Calculated properties

MoO3-II (P21/m), Zr substituting for Mo, 1 in 8 | HSE06 (remark: doubtful: it includes the strain energy of another functional's geometry) | energy of substitution 0.27 eV
ordered Mg0.4Cd0.2Zn0.4Se (I-4m2), neutral Se vacancy (next to 2 Cd and 2 Zn), supercell size: 30 atoms, reference: pure elements | r²SCAN+D3(BJ)-ATM+SOC (remark: doubtful: it includes the strain energy of another functional's geometry) | defect formation enthalpy ΔHf 3.22 eV
AgNi4Nb (F-43m) | LDA | compression modulus 241 GPa
CuKO2 (Cmcm), (100) slab, slab thickness = 4.5 Å | HSEsol | calculated band-gap energy 3.05 eV